DFT results

With r2SCAN+rVV10, we obtain for a surface Ru atom (bonded to 2 H and 9 Ru, and to S of the adsorbate; 0.1 Å above the adsorbate-free surface's top heavy atom; one of 3 alike) beside reacted COS (turned into CHOS (with H from the slab, on Ru)) on Ru(0001) surface with a monolayer of hydrogen adsorbed at fcc hollow sites (coverage = 0.99/nm2) (remark: other products may be lower) a minimum Ru–H bond length of 1.85 Å, a maximum bond distance r_max(Ru–H) of 1.86 Å, a shortest Ru-Ru bond distance of 2.64 Å, a Ru-Ru bond length (max) of 2.75 Å and a surface–adsorbate Ru–S bond length of 2.39 Å.